First-principles data

ordered Ge<sub>0.2</sub>Si<sub>0.8</sub> (space group C2/m), uniaxial strain ∥ [010]: +2% | DFT (LDA) | electron effective mass m* 0.29 m_0